DFT results

the TaNS(0001) surface (space group R-3m, #166) (S-terminated, with Ta beneath) was studied in r²SCAN+rVV10, where its cleavage energy Ecl equals 20.7 meV/Å² and its average surface stress (fxx + fyy)/2 (positive in tension) equals 0.0 N/m.
Within DD-RSH-CAM, the point defect Va_O in lithium rubidium molybdate (space group Cc, #9) is found to have a transition level (0/2+) above Ev of 4.97 eV, a transition level (0/2+) below Ec of 3.99 eV, an acceptor level (−/0) above Ev of 8.21 eV and an acceptor level (−/0) below Ec of 0.75 eV.